First-principles data

Crystal, Symmetry, Theory, Bulk resistivity times mean free path along the axis where the product is largest [×10⁻¹⁶ Ω m²]
Ca1 Ga4 Ir1, Cmcm, r2SCAN, 21.2
Al10 Pd2 Sr1, Cmcm, r2SCAN, 27.2